Computed values

Compound  Space group  Method  Bulk modulus [GPa]
Ti$_7$GaN$_2$  Fm-3m, cubic  SevenNet-0 (machine-learned potential)  124
Mg$_4$SnS$_3$Se$_2$  Imm2, orthorhombic  GGA-PBEsol  67
InAl$_5$As$_4$Bi$_2$  P3m1, trigonal  GGA-PBEsol  56
Lu$_3$AuO$_6$  P-1, triclinic  SevenNet-l3i5 (machine-learned potential)  153
Hf$_2$SiB$_6$  P6/mmm, hexagonal  HSE  199
Y$_2$Ir$_2$Cu  Immm, orthorhombic  PET-OMat-S (machine-learned potential)  121
CdHg$_2$Zn$_2$Te$_5$  I-4m2, tetragonal  MACE-MPA-0 (machine-learned potential)  38
HfSc$_3$In$_4$  I4/mmm, tetragonal  SevenNet-l3i5 (machine-learned potential)  76
HfTiN$_2$O  I4mm, tetragonal  SevenNet-0 (machine-learned potential)  136
scandium sesquiselenide  Immm, orthorhombic  PET-OMAD-S (machine-learned potential)  53
CaZnOTe  P6$_3$mc, hexagonal  GGA-PBEsol  55
RhPd$_3$Zn$_4$  P4/mmm, tetragonal  GGA-PBEsol  177
Y$_2$Pt$_3$RhAl$_2$  P3m1, trigonal  GGA-PBEsol  139
Rb2ZnCdOSe2  Cm  GGA-PBEsol  28
LaCo$_2$GeP  I4mm, tetragonal  GGA-PBEsol  125
SnGe$_2$O$_6$  P-31m, trigonal  GGA-PBEsol  213
PdInSb  Fmmm  r²SCAN  90
KLaCs$_2$I$_6$  R3, rhombohedral  GGA-PBEsol  9
Rh$_2$CdIn$_3$  Fmmm, orthorhombic  GGA-PBEsol  109
SnGeSeTe  R3m, rhombohedral  BEEF-vdW  26
YScV$_2$O$_8$  I-4, tetragonal  DFT-LDA  177
BaMgIn$_2$  Fm-3m, cubic  GGA-PBEsol  36
Al5N4P  I-4m2  PET-OMat-S (machine-learned potential)  157
Ag$_2$CaSiTe$_4$  I-42m, tetragonal  MACE-MPA-0 (machine-learned potential)  33
LiSr$_2$AuO$_4$  P4/mmm, tetragonal  SevenNet-0 (machine-learned potential)  84
Ga$_4$AsBi$_3$  P-43m, cubic  GGA-PBEsol  46
Ta$_4$GaSi  I422, tetragonal  GGA-PBEsol  217
BaLa$_3$Al$_8$  P3m1, trigonal  GGA-PBEsol  64
scandium monotelluride  P-6m2, hexagonal  PET-OMAD-S (machine-learned potential)  69
La$_2$PtAu  P4/mmm, tetragonal  HSE  78
MgHgZn2Te4  P3m1  PET-OMat-S (machine-learned potential)  37
MoAu$_8$  I4/mmm, tetragonal  PET-OMat-S (machine-learned potential)  135